Computed values

Crystal	Space group	Method	Remark	Heat of formation [eV/atom]
Mo$_{5}$Ru	P4/mmm	DFT-r2SCAN	-	0.11
Hf2TaMn3	R-3m	DFT-PBEsol	-	-0.22
Ba$_{3}$ScO	Pm-3m	DFT-HSE06	-	-0.73
Cr$_{3}$Mo$_{3}$Ge$_{2}$	R32	MS-B86bl	-	-0.07
TiAsTe$_{4}$	P2/m	r²SCAN+D3(BJ)	-	-0.35
CaMgSb$_{2}$	I4/mmm	PET-OMAD-S (machine-learned potential)	-	-0.67
La$_{2}$Mn$_{4}$RhB$_{4}$	Fmmm	DFT (LDA)	doubtful: it includes the strain energy of another functional's geometry	-0.31
ordered PbSe$_{0.5}$Te$_{0.5}$	P4/mmm	DFT-r2SCAN	-	-0.56
GaAl$_{2}$Bi$_{3}$	P3m1	rSCAN	-	0.00
Sc$_{6}$HfGeN	F-43m	PET-OMat-S (machine-learned potential)	-	-0.48
ZrHf$_{2}$Al$_{4}$	I4/mmm	DFT-HSE06	doubtful: it includes the strain energy of another functional's geometry	-0.43
Cu$_{5}$Al$_{6}$	Immm	DFT (LDA)	doubtful: it includes the strain energy of another functional's geometry	-0.19